Calculated properties

SiH2I2 adsorbed on Si-terminated tetragonal MoSi2(112) precovered with 2.4 (CH3)3CN per nm², 1.65 nm² cell by rev-vdW-DF2 => iodine–silicon bond length in the adsorbate 2.46 angstrom, maximum Si–H bond distance in the adsorbate 1.49 angstrom
SiH<sub>2</sub>I<sub>2</sub>(ads) on NiSi<sub>2</sub>(111) (Si-term., 5.2 CH<sub>2</sub>CHCH<sub>2</sub>/nm² preadsorbed), 1.15 nm² cell by rev-vdW-DF2 (remark: the surface itself rearranges; the layer has a lower arrangement that the search missed; the search may have missed a lower arrangement of the layer) => iodine–silicon bond length in the adsorbate 2.46 angstrom, silicon–hydrogen bond length in the adsorbate 1.49 angstrom